Computed values

## CoSi2 (space group Fm-3m), randomly placed Si vacancies, 5.8 per 100 lattice sites, or 9% of the Si sites
PBEsol results
root-mean-square displacement of atoms from their ideal lattice positions: 0.20 Å
largest principal strain against the perfect crystal at equal volume (in any cell, uncertain by up to 2 points): 0.9 %

## WSi2 (space group I4/mmm), randomly placed interstitial H atoms, 12.2 per 100 lattice sites
PBEsol results
root-mean-square displacement of atoms from their ideal lattice positions: 0.08 Å
largest principal strain against the perfect crystal at equal volume (in any cell, uncertain by up to 2 points): 0.1 %
average number of Si neighbors per interstitial atom: 2.1
average number of W neighbors per interstitial atom: 2